Calculated properties

formula, symmetry, case, functional, remark, result
Mn on 1L 1T-HfSe₂ (one adsorbed atom), -, -, rev-vdW-DF2, the same calculation in r2SCAN+rVV10 missed its lab check on metal adatoms; a closer site of lower spin may have been missed, "adatom adsorption energy E_ads (gas-phase atom as zero, negative if bound) -2.428 eV"
gas-phase formation of BH₃ and SiH₃CH₃ from BH₂CH₃ and SiH₄ via ligand exchange, -, -, transition-state theory with Eckart tunneling on ωB97M-V//ωB97X-D3(BJ), not checked against measurements, "log10 k at 100 °C (high-pressure limit, k in cm³ molecule⁻¹ s⁻¹) -24.4; log10 k at 200 °C (high-pressure limit, k in cm³ molecule⁻¹ s⁻¹) -22.2; log10 k at 300 °C (high-pressure limit, k in cm³ molecule⁻¹ s⁻¹) -20.7; log10 k at 400 °C (high-pressure limit, k in cm³ molecule⁻¹ s⁻¹) -19.6"
Hf1 O4 Zr1, Pc, "defect pair of N incorporated on the O sublattice and C incorporated on the O sublattice, polar orthorhombic phase, Hf and Zr in alternate (001) planes, charge 0, spin 1/2, on the O site with 2 Hf and 2 Zr at a mean 2.19 Å and the O site with 2 Hf and 2 Zr at a mean 2.19 Å, about C1 symmetry, nucleus: O with 2 Zr at 2.03 to 2.18 Å and 1 Hf at 2.10 Å, 2.73 Å from the atom with the most spin", HSE06, -, isotropic hyperfine interaction with the oxygen-17 nucleus -8.76 MHz; anisotropic ¹⁷O hyperfine coupling constant b (A∥ = a + 2b) -4.06 MHz; eQV_zz/h at the ¹⁷O nucleus 1.53 MHz; EFG asymmetry parameter η 0.36; N↑ − N↓ in the atom's Voronoi cell 0.030 electrons; s-orbital spin population in the atom's PAW sphere 0.001 electrons
diamond cubic Si, Fd-3m, "C on Si's site next to interstitial Na, net spin 1 μB at charge 0 and 0 μB at charge -1", DD-r2SCAN, one charge is never the lowest (negative U); the pair isn't bound at some charges; such values missed their lab check, "reorganization energy in charge state 0, from the optimized geometry of charge state -1 0.19 eV; HR factor, q = 0, starting at the q = -1 geometry 14; effective vibrational energy ħΩ of the charge 0 state along the 0/-1 configuration coordinate 13 meV; reorganization energy in charge state -1, from the optimized geometry of charge state 0 0.19 eV; HR factor, q = -1, starting at the q = 0 geometry 13; effective vibrational energy ħΩ of the charge -1 state along the 0/-1 configuration coordinate 15 meV"
cleavage of SiH₂I₂* into SiH₂I* and I* on CsCl-structured RuSi(110) with Ru/Si termination and 5.1 preadsorbed I per nm², -, in-plane cell area 0.97 nm², r2SCAN+rVV10//rev-vdW-DF2, "the same calculation in rev-vdW-DF2 missed its lab check on clean surfaces' barriers; the barrier may be too low, as DFT didn't follow the whole path", "E_a from the adsorbed reactant 0.83 eV; reverse reaction barrier with respect to separately adsorbed products 1.17 eV; transition-state level on the energy profile, with the gas-phase reactant as zero 0.25 eV"
amorphous In-Ga-Zn oxide (In:Ga:Zn = 2:1:2), -, "O atom (bonded to 1 In, 1 Ga and 2 Zn; 3.32 Å from the defect) at interstitial H (charge +1; as a hydroxyl; nearest metals In at 2.6 Å, Zn at 2.7 Å, In at 2.7 Å, Ga at 2.7 Å and In at 3.0 Å)", HSE06 on r2SCAN geometries, "such values missed their lab check; a learned potential made the glass; the sign means little, as η is near 1", NQCC C_Q for ¹⁷O 3.89 MHz
aqueous cleavage of the Si-O bond of Si(OH)2-O in the ring Si(OH)2O(SiH2O)4 (a cluster model of SiO2) by HF2⁻ with NH4⁺, -, "1 M pre-complexed etchant, +3 explicit H2O, associative route", ωB97M-V/C-PCM//B3LYP-D4, this method missed its lab check; the change with temperature is unreliable, per-bond log10 TST rate (rate in s⁻¹) for 1 M preassociated etchant at T = 80 °C 4.8
alpha-quartz SiO2, P3221, "Ga on Si's site next to interstitial Na, charge +1, spin 1/2, about C1 symmetry, nucleus: O with 1 Si at 1.70 Å and 1 Ga at 1.97 Å, with the most spin", r2SCAN on HSE06 geometries, "HSE06, which gave the structure, may spread the hole too far; in a test radical the isotropic part was over 25% off the all-electron value", isotropic hyperfine interaction with the oxygen-17 nucleus -84.5 MHz; anisotropic ¹⁷O hyperfine coupling constant b (A∥ = a + 2b) -108 MHz
P-4m2 phase of Si₃Ge with tin substituted for 1.04% of its silicon atoms (3.8×10²⁰ dopants per cm³), -, "ordered alloy, neutral dopant supercell, mm2 site bonded to 2 Si and 2 Ge, cell not relaxed after doping (undoped r2SCAN lattice), no spin-orbit", TASK on r2SCAN geometries, "not checked against measurements; another form is close in energy, and other methods may prefer it", conduction valley energy at k = 0.33·Z (from Γ) relative to the CBM in the undoped host 0.254 eV; Δ(E_valley − E_CBM) on doping for the conduction valley at fraction 0.33 from Γ toward Z 0.000 eV
solution-phase reaction H₂O₂ + GeH₂F(SiH₃) → H₂O + GeH₂F(OSiH₃) (solvent: water), -, "in pure water, 1 M undissociated molecules, continuum solvation only", ωB97M-V/SMD//B3LYP-D4, checked against only a few measurements, G(products) − G(reactants) at 25 °C -446.7 kJ/mol; Δ_rE (electronic) -462.4 kJ/mol
a-In–Ga–Zn–O with cation ratio In:Ga:Zn = 2:1:1, -, "O atom (bonded to 2 In, 1 Ga and 1 Zn at 1.82 to 2.40 Å), pristine, quenched model 8", r2SCAN with semicore states, such values missed their lab check; a learned potential made the glass, NQCC C_Q for ¹⁷O -3.15 MHz
O vacancy near the a-Al₂O₃/monolayer-MoS₂ interface, -, "a-Al₂O₃, distance to interface 1: 4.4 Å, site coordination: 3 Al, E_F = E_VBM(ML MoS₂), reference: O₂ molecule", HISS, one site in one model; not converged with the cell's size; not checked against measurements, formation energy of the defect with charge q = +1 4.39 eV; formation energy of the defect with charge q = 0 7.08 eV